Calculations on Mn3Cr7FeSi5 in R3m with DFT-PBEsol (remark: doubtful: the cell and its end members may not have kept one structure) yield an enthalpy of mixing ΔH_mix from the Pm3̄m end members Mn₃Fe₈Si₅ and Mn₃Cr₈Si₅ of -12.49 meV/atom.